Calculated properties

Task: estimate the OFR2 result for a neutral O interstitial in Sc2Ru3Ni (R-3m) (24-atom cell).
Answer: density of states within about 0.4 eV of the Fermi level 0.853 states/eV per atom

Task: estimate the PBEsol result for intermetallic Ni$_{7}$Cu$_{5}$ (Pmm2).
Answer: density of states within about 0.4 eV of the Fermi level 1.216 states/eV per atom, spin polarisation near the Fermi level -37.69 % and largest spin moment on one atom 0.468 μB